Compound; Space group; Functional; Remark; Result
YAg5S4; Immm; r²SCAN; elastically unstable; "elastic constant (C11) 94.1 GPa; elastic constant (C12) 47.2 GPa; elastic constant (C13) 43.7 GPa; elastic constant (C22) 93.5 GPa; elastic constant (C23) 55.9 GPa; elastic constant (C33) 147 GPa"
MnAu3Zn2; P4/mmm; r²SCAN; -; "elastic constant (C11) 137 GPa; elastic constant (C12) 126 GPa; elastic constant (C13) 125 GPa; elastic constant (C33) 144 GPa; elastic constant (C44) 53.4 GPa; elastic constant (C66) 59.4 GPa"
Y5Rh2Au; I4/mcm; r²SCAN; -; "elastic constant (C11) 97.9 GPa; elastic constant (C12) 69.2 GPa; elastic constant (C13) 62.1 GPa; elastic constant (C33) 83.8 GPa; elastic constant (C44) 19.9 GPa; elastic constant (C66) 24.9 GPa"
C12H11NO3; P-1; r2SCAN+rVV10; -; "elastic constant (C45) 1.6 GPa; elastic constant (C46) 2.0 GPa; elastic constant (C56) -0.3 GPa"
Ga2TeSe2; Cc; r2SCAN+rVV10; -; "elastic constant (C44) 19.6 GPa; elastic constant (C55) 19.3 GPa; elastic constant (C66) 17.1 GPa; elastic constant (C15) -1.4 GPa; elastic constant (C25) -0.7 GPa; elastic constant (C35) -1.4 GPa"
YSc2Mg9; R-3m; r²SCAN; -; "elastic constant (C11) 85.4 GPa; elastic constant (C12) 26.1 GPa; elastic constant (C13) 24.4 GPa; elastic constant (C33) 81.8 GPa; elastic constant (C44) 29.0 GPa; elastic constant (C14) 3.0 GPa"
ZnInGaTe3S; P1; r2SCAN+rVV10; -; "elastic constant (C44) 30.1 GPa; elastic constant (C55) 29.4 GPa; elastic constant (C66) 26.5 GPa; elastic constant (C14) -0.4 GPa; elastic constant (C15) 5.7 GPa; elastic constant (C16) 3.5 GPa"
NiAl5; I4/mcm; r²SCAN; -; "elastic constant (C11) 197 GPa; elastic constant (C12) 41.5 GPa; elastic constant (C13) 61.0 GPa; elastic constant (C33) 219 GPa; elastic constant (C44) 54.3 GPa; elastic constant (C66) 45.2 GPa"
CrRuIr6; P4/mmm; r²SCAN; -; "elastic constant (C11) 671 GPa; elastic constant (C12) 126 GPa; elastic constant (C13) 216 GPa; elastic constant (C33) 567 GPa; elastic constant (C44) 271 GPa; elastic constant (C66) 175 GPa"
Rb2K2IrO4; C2/m; r²SCAN; -; elastic constant (C46) 3.4 GPa
Cu2ZnSnSe2S2; Fmm2; r²SCAN; -; "elastic constant (C44) 38.5 GPa; elastic constant (C55) 40.1 GPa; elastic constant (C66) 16.6 GPa"
Ca2Ni4PdAs3; P-4m2; r²SCAN; -; "elastic constant (C11) 168 GPa; elastic constant (C12) 62.9 GPa; elastic constant (C13) 108 GPa; elastic constant (C33) 168 GPa; elastic constant (C44) 40.0 GPa; elastic constant (C66) 28.0 GPa"